When Al4P3As (I-42m) is calculated with r²SCAN, the density is 2.720 g/cm3, the mean nearest-neighbour distance is 2.380 angstrom, the length of lattice vector a is 5.522 angstrom, the lattice constant c is 11.04 angstrom and the mean Al-site bond distance (CN = 4) is 2.391 angstrom.
When Mg3La (Fm-3m, #225) is calculated with PBE, the length of lattice vector a is 7.502 angstrom, the density is 3.332 g/cm3 and the mean nearest-neighbour distance is 3.249 angstrom. In the lab, it shows a = 7.495 Å (cubic).